RPBE//r2SCAN+rVV10 run on α-AlF3(01-12) carrying one AlF3 adspecies, reaction Al(CH3)2* + F* + Al(CH3)3(g) → Al(CH3)3* + AlF(CH3)2(g) at the added Al atom (originally bonded to 5 F), 1.92 nm² cell (remark: not checked against measurements; a state may be metastable) finished: reaction energy of the ligand's uptake = 0.78 eV
ωB97M-V//r2SCAN+rVV10 run on fluorinated β-Ga2O3(010), with 11.6 F per nm², reaction Ga* + PMe3(g) → Ga(PMe3)* at a top Ga atom (originally bonded to 3 F and 2 O), 1.37 nm² cell (remark: not checked against measurements; the surface is metastable, as it has a lower form) finished: reaction energy of the ligand's uptake = -2.39 eV
r2SCAN+rVV10 run on HfF4(100), reaction Hf* + F* + Ga(NMe2)3(g) → Hf(NMe2)* + GaF(NMe2)2(g) at a top Hf atom (originally bonded to 6 F), 1.52 nm² cell (remark: not checked against measurements) finished: reaction energy of the ligand's uptake = -0.05 eV
RPBE//r2SCAN+rVV10 run on ZnF2(110), reaction Zn* + F* + CH3OH(g) → Zn(OCH3)* + HF(g) at a top Zn atom (originally bonded to 5 F), 1.65 nm² cell (remark: not checked against measurements) finished: reaction energy of the ligand's uptake = 0.29 eV
HSE06-D3(BJ)//r2SCAN+rVV10 run on clean m-ZrO2(-111), reaction Zr(CF3COO)* + CF3COOH(g) → Zr(CF3COO)2* + H* (on O) at a top Zr atom (originally bonded to 6 O), 1.33 nm² cell (remark: not checked against measurements; a state may be metastable) finished: reaction energy of the ligand's uptake = -2.04 eV
rev-vdW-DF2//r2SCAN+rVV10 run on MgF2(110), reaction Mg* + F* + CH3OH(g) → Mg(OCH3)* + HF(g) at a top Mg atom (originally bonded to 5 F), 1.58 nm² cell (remark: not checked against measurements) finished: reaction energy of the ligand's uptake = 0.63 eV
HSE06-D3(BJ)//r2SCAN+rVV10 run on NiCl2(10-14), reaction Ni* + TMEDA(g) → Ni(TMEDA)* (TMEDA = tetramethylethylenediamine) at a top Ni atom (originally bonded to 5 Cl), 1.44 nm² cell (remark: not checked against measurements) finished: reaction energy of the ligand's uptake = -1.69 eV
HSE06-D3(BJ)//r2SCAN+rVV10 run on HfF4(100) + 1 HfF4 unit, reaction Hf(acac)3* + F* + Hacac(g) → Hf(acac)4* + HF(g) at the added Hf atom (originally bonded to 6 F), 1.52 nm² cell (remark: not checked against measurements; a state may be metastable; crowded by its periodic images) finished: reaction energy of the ligand's uptake = 0.78 eV
ωB97M-V//r2SCAN+rVV10 run on clean (111) surface of bixbyite In2O3, reaction In* + Hhfac(g) → In(hfac)* + H* (on O) at a top In atom (originally bonded to 5 O), 1.78 nm² cell (remark: not checked against measurements; a state may be metastable) finished: reaction energy of the ligand's uptake = -2.54 eV
RPBE//r2SCAN+rVV10 run on bare rutile SnO2(110), reaction Sn(CH3COO)* + CH3COOH(g) → Sn(CH3COO)2* + H* (on O) at a top Sn atom (originally bonded to 5 O), 1.29 nm² cell (remark: not checked against measurements; a state may be metastable; sensitive to the slab's thickness) finished: reaction energy of the ligand's uptake = 0.05 eV
RPBE//r2SCAN+rVV10 run on bare (0001) surface of hexagonal La2O3, reaction La(HCOO)* + HCOOH(g) → La(HCOO)2* + H* (on O) at a top La atom (originally bonded to 6 O), 1.20 nm² cell (remark: not checked against measurements) finished: reaction energy of the ligand's uptake = -1.12 eV
RPBE//r2SCAN+rVV10 run on CaF2(111), reaction Ca(acac)* + F* + Hacac(g) → Ca(acac)2* + HF(g) at a top Ca atom (originally bonded to 7 F), 1.52 nm² cell (remark: not checked against measurements; crowded by its periodic images) finished: reaction energy of the ligand's uptake = 1.33 eV
HSE06-D3(BJ)//r2SCAN+rVV10 run on fluorinated α-Al2O3(0001), θ(F) = 10.2 nm⁻², reaction Al* + CO(g) → Al(CO)* at a top Al atom (originally bonded to 3 F and 3 O), in a rebuilt form of the surface, 1.37 nm² cell (remark: not checked against measurements; the starting site has a lower form; the surface has many rebuilt forms, and lower ones may exist) finished: reaction energy of the ligand's uptake = -0.85 eV
r2SCAN+rVV10 run on chlorinated m-HfO2(-111) with 9.2 Cl/nm², reaction Hf(dmae)* + Cl* + Hdmae(g) → Hf(dmae)2* + HCl(g) (dmae = 2-dimethylaminoethoxide) at a top Hf atom (originally bonded to 4 O and 3 Cl), 1.31 nm² cell (remark: not checked against measurements; includes the strain of a crowded layer; may include a rearrangement of the surface) finished: reaction energy of the ligand's uptake = -0.31 eV
r2SCAN+rVV10 run on 5-coordinated surface site of ScF3 (100), reaction Sc* + F* + SiCl4(g) → ScCl* + SiFCl3(g) at a top Sc atom (originally bonded to 5 F), 1.62 nm² cell (remark: not checked against measurements) finished: reaction energy of the ligand's uptake = -0.50 eV
rev-vdW-DF2//r2SCAN+rVV10 run on InF3(01-12), reaction In* + F* + HBr(g) → InBr* + HF(g) at a top In atom (originally bonded to 6 F), 1.17 nm² cell (remark: not checked against measurements) finished: reaction energy of the ligand's uptake = -0.54 eV